MACE-MPA-0 (machine-learned potential) gives Na2LiOs2O6 [R-3, No. 148] (remark: doubtful: it relaxed to a cell whose proportions differ from the given one's by over 8%; without LO-TO splitting) a highest phonon wavenumber at q = 0 (without LO–TO splitting) of 535 cm-1. GGA-PBE gives cubic NbC (remark: without LO-TO splitting) a highest phonon wavenumber at q = 0 (without LO–TO splitting) of 517 cm-1. When NbC (Fm-3m) is measured, the zone-centre TO phonon is 17 THz (zone-centre optical mode, TO and LO not distinguished). MACE-MPA-0 (machine-learned potential) predicts that In2TeP [Imma, No. 74] has a V/N of 29.3 Å^3/atom. HSE06@PBE gives a sheet of CaI2 (on the lattice of PbI2) an ionization energy of 7.38 eV. r2SCAN0 predicts that Hf2TiS3Se3 [P3m1, No. 156] (-2.4% biaxial strain in the (0001) plane) (remark: doubtful: the step to a band edge, which was taken from another method's bands, may not hold here) has a calculated smallest direct gap of 1.624 eV. PET-OMat-S (machine-learned potential) predicts that TiVSi4 [Amm2, No. 38] has a ΔH_f of -0.43 eV atom⁻¹. GGA-PBE predicts that Fe3Co2Pt [P4/mmm, No. 123] has a DOS within ~0.2 eV of E_F of 0.666 states/eV per atom, a spin polarization ratio near the Fermi energy of -54.73 % and a maximum spin magnetic moment on a single atom of 2.838 μB. GGA-PBEsol gives WNiP2 [P-3m1, No. 164] (remark: doubtful) a mean magnitude of the group velocity on the Fermi surface of 4.958 10⁵ m/s. rVV10 predicts that HfTaSi2O8 [C2/m, No. 12] has a calculated bandgap of 0.00 eV. LAK predicts that Ba3HfPb2O9 [P4/mmm] (remark: doubtful: so small a gap may close between the k-points) has a calculated bandgap of 0.02 eV. GGA-PBE predicts that La2Co2AlAs [P4mm, No. 99] (+0.5% biaxial strain in the (001) plane) has a net magnetization of 0.15 μB per atom. PET-OMAD-S (machine-learned potential) predicts that RbCuTiN2 [P-4m2, No. 115] has a lowest zone-centre optic mode frequency (negative when imaginary) of 63.84 cm-1. GGA-PBEsol predicts that Hf5Si4N [R-3m, No. 166] has a DOS within ~0.2 eV of E_F of 0.412 states/eV per atom. MACE-MPA-0 (machine-learned potential) predicts that SnGe2SiO8 [C2/m, No. 12] has a modulus of rigidity (Hill average) of 129.8 GPa, a VRH Young's modulus of 323.4 GPa, a ν_H of 0.246, a polycrystalline P-wave velocity of 8.107 km/s, a v_t (polycrystal) of 4.706 km/s and a Debye temperature from elastic constants of 723.6 K. GGA-PBEsol predicts that a nanosheet of ZrTiSb2Br2 has a calculated bandgap of 0.00 eV. GGA-PBE gives PbSi4 [I-4m2, No. 119] a V/N of 23.8 Å^3/atom.